Simulation summary

r2SCAN+rVV10 predicts that Ti(NMe2)4 adsorbed on bare Ru(0001) (coverage 0.99 per nm², intact) has a shortest Ti-Ru bond length between adsorbate and surface of 2.77 Å, a shortest N-Ru bond length between adsorbate and surface of 2.17 Å, a largest adsorption-induced change in Ti-N bond length of 0.153 Å, a largest adsorption-induced change in C-H bond length of 0.022 Å and a largest adsorption-induced change in C-N bond length of 0.019 Å.